Calculated properties

With r²SCAN on r²SCAN+rVV10 geometries, we obtain for a freestanding (111)-oriented Hf₀.₅Zr₀.₅O₂ thin film 6 cation layers thick, cut from the ferroelectric orthorhombic Pca2_1 phase (polarization parallel to c, Hf and Zr on alternate planes, 1×2 cell, 2 × (OH⁻ added at the polarization's positive face, H⁺ added at its negative face), 2 Y substituting Hf and 1 O vacancy per 91 Å² cell, dopants in the middle layers of the film) (remark: not checked against measurements) a solution energy (taking up bixbyite Y2O3 and giving off monoclinic HfO2) of 0.646 eV per Y.